Calculated properties

With DD-PBE0 on HSE06 geometries, we obtain for the S–S complex (SO–SO) in m-hafnium dioxide (charge -1, spin 1/2, on the O site with 3 Hf at a mean 2.08 Å and the O site with 3 Hf at a mean 2.08 Å, about C1 symmetry, nucleus: Hf with 7 O at 2.04 to 2.20 Å, 4.02 Å from the atom with the most spin) a spin density integrated over the atom's Voronoi cell of 0.017 electrons.
With r²SCAN on HSE06 geometries, we obtain for the Fe–Sc complex (FeGa–ScGa) in wurtzite gallium mononitride (P63mc) (charge +1, spin 2, about C1 symmetry, nucleus: Sc with 4 N at 2.04 to 2.13 Å, part of the defect, 3.2 Å from the atom with the most spin) a spin density integrated over the atom's Voronoi cell of 0.008 electrons.
With DD-PBE0 on HSE06 geometries, we obtain for Au incorporated on the Si sublattice (AuSi) in 3C-carborundum (3C polytype, charge 0, spin 3/2, about Td symmetry, nucleus: Si with 4 C at 1.88 to 1.89 Å, 6.18 Å from the atom with the most spin, mean of 12 alike) a spin density integrated over the atom's Voronoi cell of 0.004 electrons.
Calculations on the In–Co complex (In_{Si}–Co_{i}) in diamond cubic elemental silicon (Fd-3m) (charge 0, spin 1, about C3v symmetry, nucleus: Si with 4 Si at 2.36 to 2.39 Å and 1 Co at 2.73 Å, 2.73 Å from the atom with the most spin, mean of 3 alike) with HSE yield a spin density integrated over the atom's Voronoi cell of -0.011 electrons, a N_s↑ − N_s↓ in the atom's PAW sphere of 0.001 electrons, a net p-electron spin within the atom's projector augmented-wave sphere of -0.006 electrons and a d contribution to the site's PAW-sphere spin magnetisation of 0.002 electrons.
With DD-PBE0 on HSE06 geometries, we obtain for the C–W complex (CO–WHf) in hafnium zirconate (HfZrO4) (Pc) (polar orthorhombic phase, Hf and Zr in alternate (001) planes, charge -1, spin 1/2, on the O site with 1 Hf and 2 Zr at a mean 2.11 Å, about C1 symmetry, nucleus: Zr with 6 O at 2.05 to 2.25 Å and 1 C at 2.22 Å, 3.17 Å from the atom with the most spin) a spin density integrated over the atom's Voronoi cell of 0.009 electrons.
Calculations on the Ga–Ta complex (GaZr–TaZr) in baddeleyite (zirconium oxide) (charge -1, spin 1/2, about C1 symmetry, nucleus: Zr with 7 O at 2.04 to 2.28 Å, 3.42 Å from the atom with the most spin) with PBEsol on HSE06 geometries yield a spin density integrated over the atom's Voronoi cell of 0.007 electrons.
Calculations on Pt incorporated on the Sn sublattice (PtSn) in cassiterite (tin(IV) oxide) (charge +1, spin 1/2, about D2h symmetry, nucleus: Pt with 6 O at 1.94 to 2.00 Å, part of the defect and with the most spin) with PBEsol on HSE06 geometries yield a spin density integrated over the atom's Voronoi cell of 0.366 electrons.
Calculations on the Mg–Mg complex (MgGa–MgGa) in zinc blende gallium monophosphide (F-43m) (charge -1, spin 1/2, about C2v symmetry, nucleus: P with 4 Ga at 2.36 to 2.37 Å, 7.71 Å from the atom with the most spin, mean of 2 alike) with PBEsol on HSE06 geometries (remark: probably depends on the cell's size) yield a spin density integrated over the atom's Voronoi cell of 0.024 electrons.
Calculations on Ga on Si's site next to a vacancy of Si in zinc-blende SiGe (F-43m) (an ordered alloy, charge 0, spin 1/2, about C1 symmetry, nucleus: Ge with 3 Si at 2.40 to 2.41 Å, with the most spin) with PBEsol on HSE06 geometries yield a spin density integrated over the atom's Voronoi cell of 0.228 electrons.
With PBEsol on HSE06 geometries, we obtain for the F–Li complex (FO–LiGa) in β-gallia (charge +1, spin 1, on the Ga site with 4 O at a mean 1.84 Å and the O site with 3 Ga at a mean 1.91 Å, about Cs symmetry, nucleus: Ga with 4 O at 1.82 to 1.89 Å, 1.89 Å from the atom with the most spin, mean of 2 alike) a spin density integrated over the atom's Voronoi cell of -0.004 electrons.
Calculations on substitutional Mg (MgGe) in diamond-cubic germanium (at the measured lattice, charge -1, spin 1/2, about Cs symmetry, nucleus: Ge with 3 Ge at 2.42 Å and 1 Mg at 2.57 Å, with the most spin) with DD-PBE0 on HSE06 geometries (remark: not fully relaxed; probably depends on the cell's size; sensitive to the k-mesh) yield a spin density integrated over the atom's Voronoi cell of 0.148 electrons.
With r²SCAN on HSE06 geometries, we obtain for F on O's site next to a vacancy of O in cubic Y2O3 (Ia-3) (charge 0, spin 1/2, about C1 symmetry, nucleus: Y with 5 O at 2.21 to 2.36 Å, 3.88 Å from the atom with the most spin) a spin density integrated over the atom's Voronoi cell of 0.019 electrons.